r2SCAN gives Co5Ni (P-62m, no. 189) an elastic stiffness C11 of 343 GPa, an elastic stiffness C12 of 218 GPa, an elastic stiffness C13 of 128 GPa, an elastic stiffness C33 of 428 GPa and an elastic stiffness C44 of 93.8 GPa.
r2SCAN+U+rVV10 gives Sn2MoF8 (P-1, no. 2) an elastic stiffness C11 of 34.4 GPa, an elastic stiffness C12 of 13.2 GPa, an elastic stiffness C13 of 15.6 GPa, an elastic stiffness C22 of 40.5 GPa, an elastic stiffness C23 of 18.4 GPa and an elastic stiffness C33 of 54.4 GPa.
r2SCAN predicts that LaIrPtIn5 (Imm2, no. 44) has an elastic stiffness C11 of 131 GPa, an elastic stiffness C12 of 73.2 GPa, an elastic stiffness C13 of 52.0 GPa, an elastic stiffness C22 of 149 GPa, an elastic stiffness C23 of 81.7 GPa and an elastic stiffness C33 of 133 GPa.
r2SCAN+rVV10 predicts that C16H12BrNO (P-1) has an elastic stiffness C45 of 3.0 GPa, an elastic stiffness C46 of -0.4 GPa and an elastic stiffness C56 of 0.9 GPa.
r2SCAN gives Ta3V2W4 (P-3m1, no. 164) an elastic stiffness C11 of 304 GPa, an elastic stiffness C12 of 198 GPa, an elastic stiffness C13 of 207 GPa, an elastic stiffness C33 of 357 GPa, an elastic stiffness C44 of 70.0 GPa and an elastic stiffness C14 of 22.9 GPa.
r2SCAN gives SrNiCuSi2 (I-4m2, no. 119) an elastic stiffness C11 of 187 GPa, an elastic stiffness C12 of 48.2 GPa, an elastic stiffness C13 of 64.3 GPa, an elastic stiffness C33 of 124 GPa, an elastic stiffness C44 of 65.9 GPa and an elastic stiffness C66 of 47.1 GPa.
r2SCAN+rVV10 gives TlSe-type thallium indium sulfide (I4/mcm, no. 140) an elastic stiffness C11 of 56.6 GPa, an elastic stiffness C12 of 18.0 GPa, an elastic stiffness C13 of 18.7 GPa, an elastic stiffness C33 of 105 GPa, an elastic stiffness C44 of 12.0 GPa and an elastic stiffness C66 of 11.7 GPa.
r2SCAN predicts that SrCaCuGeSi2 (Fmmm) has an elastic stiffness C44 of 34.6 GPa, an elastic stiffness C55 of 66.8 GPa and an elastic stiffness C66 of 40.4 GPa.
r2SCAN predicts that TaV5Pt2 (P-4m2, no. 115) has an elastic stiffness C11 of 416 GPa, an elastic stiffness C12 of 101 GPa, an elastic stiffness C13 of 113 GPa, an elastic stiffness C33 of 398 GPa, an elastic stiffness C44 of 87.9 GPa and an elastic stiffness C66 of 97.1 GPa.
r2SCAN+rVV10 predicts that Ba2SiS4 (barium orthothiosilicate) (Ama2, no. 40) has an elastic stiffness C11 of 55.9 GPa, an elastic stiffness C12 of 24.0 GPa, an elastic stiffness C13 of 31.2 GPa, an elastic stiffness C22 of 50.3 GPa, an elastic stiffness C23 of 25.5 GPa and an elastic stiffness C33 of 70.6 GPa.
r2SCAN gives Ni3VTe2Se2 (Cmm2) an elastic stiffness C44 of 19.0 GPa, an elastic stiffness C55 of 22.8 GPa and an elastic stiffness C66 of 24.1 GPa.
r2SCAN gives Mn2Fe2Co2GaAl (P-4m2, no. 115) an elastic stiffness C11 of 288 GPa, an elastic stiffness C12 of 12.4 GPa, an elastic stiffness C13 of 88.7 GPa, an elastic stiffness C33 of 212 GPa, an elastic stiffness C44 of 139 GPa and an elastic stiffness C66 of 62.5 GPa.
r2SCAN gives Y3Si3O10F (P2_1/c, no. 14) an elastic stiffness C11 of 209 GPa, an elastic stiffness C12 of 82.3 GPa, an elastic stiffness C13 of 117 GPa, an elastic stiffness C22 of 204 GPa, an elastic stiffness C23 of 76.8 GPa and an elastic stiffness C33 of 210 GPa.
r2SCAN+rVV10 predicts that AuSbS2 (P-1) has an elastic stiffness C11 of 44.7 GPa, an elastic stiffness C12 of 46.0 GPa, an elastic stiffness C13 of 17.0 GPa, an elastic stiffness C22 of 81.2 GPa, an elastic stiffness C23 of 20.5 GPa and an elastic stiffness C33 of 35.0 GPa.
r2SCAN predicts that Ba3Sn2O7 (I4/mmm, no. 139) has an elastic stiffness C11 of 231 GPa, an elastic stiffness C12 of 68.9 GPa, an elastic stiffness C13 of 76.8 GPa, an elastic stiffness C33 of 221 GPa, an elastic stiffness C44 of 56.0 GPa and an elastic stiffness C66 of 81.9 GPa.
r2SCAN predicts that ScGaAl2O6 (C2/c, no. 15) has an elastic stiffness C46 of 22.0 GPa.